Formula & Symmetry & Case & Functional & Result \\
\hline
NiGaO₃ & R3m, rhombohedral & - & r2SCAN+U & ΔHf -1.45 eV/atom \\
SrLaAlTiO₆ & F-43m, cubic & (210) slab & r2SCAN meta-GGA & surface energy 1.71 J/m^2 \\